At the SOGGA level, FeNi5 (110) (No. 123) (5.2-Å-thick slab) shows a total magnetic moment per atom of 1.08 μB/atom.
At the r²SCAN level, PuRuB4 (No. 65) (remark: not the ground state) shows a total magnetic moment per atom of 0.79 μB/atom.
According to r²SCAN, the (11-20) surface of Co4NiAl3 (R3m) (3.9 Å film) has a total magnetic moment per atom of 1.00 μB/atom.
At the PBEsol level, a (11-20)-oriented film of IrCo2Ni (about 8 Å thick, with platinum in place of the outermost cobalt) shows a total magnetic moment per atom of 0.86 μB/atom.
According to PBEsol, VGeO4 (No. 109) has a total magnetic moment per atom of 0.17 μB/atom.
According to r²SCAN, MnGaGe (001) (No. 139) (5.7-Å-thick slab) has a total magnetic moment per atom of 1.15 μB/atom.
According to vdW-DF2, Ru3RhCo3 (11-20) (No. 160) (6.5-Å-thick slab) has a total magnetic moment per atom of 0.66 μB/atom.
At the HSE06 level, Ca2RuIrO6 (No. 12) (remark: doubtful) shows a total magnetic moment per atom of 0.10 μB/atom.
At the r²SCAN level, Ni3Co4Al (No. 123) shows a total magnetic moment per atom of 1.06 μB/atom.
At the HSE06 level, the (100) surface of MnNi4Ge (C2/m) (3.7 Å film) shows a total magnetic moment per atom of 1.11 μB/atom.
At the BLYP level, Sc2MnFeCGe2 (010) (No. 8) (3.7-Å-thick slab) shows a total magnetic moment per atom of 0.45 μB/atom.
At the BEEF-vdW level, Fe5GaSn2 (No. 65) shows a total magnetic moment per atom of 1.28 μB/atom.